Calculated properties

r2SCAN on PBEsol geometries predicts that fluorine atoms randomly occupying ruthenium lattice sites in Ru1 Si1 (space group Pm-3m, No. 221) (Ru-site fraction 12%, overall site fraction 6.1/100) (remark: many defects may have changed form on relaxing) has an approx. Si share of PDOS(EF) of 17 %, an approx. Ru share of PDOS(EF) of 82 % and an approx. F share of PDOS(EF) of 2 %.